First-principles data

orthorhombic Mn2CuAu3 [Cmmm] was studied in GGA-PBEsol, where its magnetization M equals 0.00 μB/atom. Within GGA-PBEsol, rhombohedral WPb3S4Se4 [R3m] is found to have a computed energy band gap of 0.46 eV. rhombohedral PtZr3S6Se2 [R-3m] was studied in vdW-DF2, where its volume per atom equals 25.2 Å³/atom. Within HSE, tetragonal Mg4Bi2N [I4/mmm] is found to have an electronic density of states near the Fermi level (within about 0.2 eV) of 0.256 states/eV per atom. Within PET-OMAD-S (machine-learned potential), monoclinic Rb4CuAu3O8 [Cm] (at 1 GPa) is found to have a volume per atom of 20.1 Å³/atom. Within HSE06+D3(BJ), W3TiS6Te2 [Imm2] is found to have a ΔEf of -0.86 eV atom⁻¹. Within r²SCAN, orthorhombic LaYNi4Si4 [Cmmm] is found to have a calculated density of 6.146 g cm⁻³, an average nearest-neighbor distance of 2.468 Å, a lattice parameter a of 5.689 Å, a unit cell dimension b of 9.562 Å, a lattice constant c of 5.710 Å and a mean bond length between the Ni site and its 4 nearest neighbours of 2.312 Å. SrMnWO6 [P312] was studied in r2SCAN+rVV10, where its magnetization M equals 0.33 μB/atom. tetragonal FeAlPb [I4mm] was studied in r²SCAN (remark: doubtful: two programs disagree under PBEsol), where its bulk modulus B equals 57 GPa. Within optB88-vdW, hexagonal Ni6ZnSn [P-6m2] (remark: doubtful: it includes the strain energy of another functional's geometry) is found to have a ΔEf of -0.10 eV atom⁻¹. orthorhombic Zr2Ti2Zn [Cmmm] was studied in SOGGA, where its volume per atom equals 18.2 Å³/atom. monoclinic La4IrRh3Au2 [Cm] was studied in SevenNet-0 (machine-learned potential), where its volume per atom equals 24.0 Å³/atom.